Simulation summary

compound; system; method; remark; in-plane infrared intensity I_x + I_y per cell [km/mol]
OH-functionalized Si(111) surface with one group bonded to each top-layer Si; "band of the Si-O stretch of OH bonded to Si (mixed with the motion of the slab's own bonds; one mode per cell), 1.2 nm² cell"; DFT (PBEsol); "not checked against measurements; an idealized termination; rough, from few k-points"; 63